{"compound": "dried amorphous SiO2, with strained, exposed Si and 1.4 free OH per nm²", "system": "reaction O-H* + SnCl4 → O-SnCl3* + HCl, 1.45 nm² cell", "method": "optB88-vdW//r2SCAN+rVV10", "remark": "r2SCAN+rVV10 missed its lab check on barriers; one patch of a glass that a learned potential made; the slab has a lower form", "activation barrier (from the adsorbed state) [eV]": 0.99, "transition-state energy (relative to the separated reactants) [eV]": 0.04}
{"compound": "bare NiSi(010), in the setting Pnma, whose b is the shortest axis", "system": "surface Ni atom (bonded to H and 4 Si, and to Al of the adsorbate; 0.1 Å above the adsorbate-free surface's top heavy atom) beside reacted AlH3(NMe3) (split into C3H11AlN (on Ni and Si) and H (on Si)), coverage 0.89 per nm²", "method": "PBEsol ΔSCF on r2SCAN+rVV10 geometries", "remark": "its lab check passed, but had no case like this; the thin slab distorts; the surface is metastable, as it has a lower form; its calibration, in a metal, may not carry over; other products may be lower", "core-level Ni 2p3/2 binding energy (from the Fermi level, calibrated to one measured line) [eV]": 853.50}
{"compound": "a free-standing (110) film of 4 cation layers cut from rutile (P42/mnm) TiO2", "system": "2×1 cell, with 4 HF taken up on each face per 38 Å² cell", "method": "one-shot HSE06 on r2SCAN+rVV10 orbitals and geometries", "remark": "not checked against measurements; some molecules are loosely bound and turn easily; sensitive to the arrangement of H; one-shot gaps come out too wide in this compound; the k-mesh can miss a band edge", "electron affinity (from the bulk band edge, mean of both faces) [eV]": 5.11}
{"compound": "InGaZnO₄ (amorphous, low density, 5.53 g/cm³)", "system": "O atom (bonded to 2 In and 1 Zn; 3.05 Å from the defect) at an O vacancy holding two H (charge +2; as one H on metal and a hydroxyl; the missing O was bonded to 3 In and 1 Ga; nearest metals Ga at 1.9 Å, In at 2.3 Å, In at 2.4 Å, In at 2.6 Å and In at 3.5 Å)", "method": "r2SCAN", "remark": "such values missed their lab check; a learned potential made the glass; includes a lasting rearrangement of the glass", "quadrupole coupling C_Q of ¹⁷O [MHz]": 3.79, "field-gradient asymmetry η": 0.38}